Calculated properties

When a (010) slab of La3Mg2Au3Sn in Amm2 (outermost layer half a plane of Mg, subsurface Au) is calculated with r2SCAN meta-GGA, the work function Φ is 3.38 eV. When a (010) slab of strontium trisulfide in Aea2 (outermost layer S, subsurface SrS, from the bulk band edges) is calculated with HSE06 hybrid DFT, the E_vac − E_CBM is 3.31 eV. When Bi5Fe2O12 in C2/m is calculated with r2SCAN meta-GGA, the d_NN(Fe–O) is 1.89 Å and the d_NN(Bi–O) is 2.14 Å. We ran HSE06 hybrid DFT on Mg on In's site in Na3Tm2InSe6 in C2/m (remark: further charges may be stable; 4f levels left out) and found that its (1+/1-) thermodynamic transition level above the valence band edge is 0.22 eV and its (1+/1-) thermodynamic transition level below the conduction band edge is 1.99 eV. We ran r2SCAN+rVV10 on the (110) surface of Mg2TeSe in I-42d (ending in Mg over TeSe) and found that its Mg surface-atom displacement along the outward normal, referenced to the slab center is -0.50 Å. When V_Ca in SrCaF4 in R-3m (growth conditions most conducive to defect formation) is calculated with r2SCAN with HSE06 band edges (remark: further charges may be stable), the ΔH_f (E_F = E_VBM + E_g/2) is -1.05 eV. When a (0001) slab of CaCu5 in P6/mmm (outermost layer 3 Cu, subsurface CaCu2) is calculated with r2SCAN meta-GGA, the work function Φ is 4.37 eV. When O_F in alpha-calcium pentafluoroaluminate (at (0, 0.06, 0.25), Wyckoff 4e, for the growth condition that minimizes the defect's E_f) is calculated with r2SCAN with HSE06 band edges, the ΔH_f (E_F = E_VBM + E_g/2) is 0.91 eV. When Dy on Cd's site in CsErCdTe3 in Cmcm is calculated with HSE06 hybrid DFT (remark: further charges may be stable; 4f levels left out), the (1+/0) thermodynamic transition level above the valence band edge is 1.85 eV and the (1+/0) thermodynamic transition level below the conduction band edge is 0.34 eV. We ran r2SCAN meta-GGA on a random alloy of In1.5Al0.5O3 in R-3c and found that its mixing enthalpy is 69.8 meV/atom, its mixing enthalpy interaction parameter is 0.930 eV per shared site, its density is 6.64 g/cm3 and its excess volume over the linear Vegard interpolation between end members is 0.9 %. When V_As in SrZn2As2 in P-3m1 is calculated with r2SCAN with HSE06 band edges (remark: further charges may be stable), the (1+/1-) thermodynamic transition level above the valence band edge is 0.83 eV, the (1+/1-) thermodynamic transition level below the conduction band edge is 0.31 eV, the (1-/2-) thermodynamic transition level above the valence band edge is 0.84 eV and the (1-/2-) thermodynamic transition level below the conduction band edge is 0.31 eV. We ran r2SCAN meta-GGA on the (10-1) surface of SrMgB2O5 in P21/c (ending in half a plane of Sr over Mg, O, O, O, B4O4, O, O, O, Mg and 2 Sr, from the bulk band edges) and found that its ionisation energy is 5.00 eV.